Computed values

| crystal | space group | system | method | remark | result | experiment |
|---|---|---|---|---|---|---|
| In2Ga3As5 | Cm | - | HSE06+D4 | - | calculated largest gap near EF 0.611 eV; calculated ε(lowest unoccupied) − ε(highest occupied) 0.611 eV | Ga0.6In0.4As (alloy, F-43m): band gap = 0.9 eV (polycrystal, direct, n-type, extrapolated to 0 K, optical absorption) |
| Sn3Si2CGe4 | Imm2 | (100) face, 4.0 Å thick layer | PBE+D3(BJ) | doubtful: it includes the strain energy of another functional's geometry | γ_surf 0.7 J/m^2 | - |
| antifluorite dimagnesium stannide | Fm-3m | neutral missing Mg atom (v_Mg), periodic cell with 24 atoms | GGA-PBEsol | doubtful | average DOS within approximately ±0.4 eV of the Fermi level 0.248 states/eV per atom | - |
| Ga2SeS | P-6m2 | neutral Se on the Ga site (Se_Ga) (next to 1 Ga and 3 S), periodic cell with 32 atoms | LDA | - | net magnetic moment of the simulation cell (spin only) 0.979 Bohr magnetons; maximum site-projected spin moment 0.441 Bohr magnetons | - |